| Formula | Symmetry | Case | Method | Volume [Å³ per atom] |
|---|---|---|---|---|
| TaNbO5 | Pmm2 | +1% biaxial strain parallel to (001) | GGA-PBE | 12.9 |